ScO (Fm-3m) | DFT-r2SCAN | average volume per atom: 11.0 Å3/atom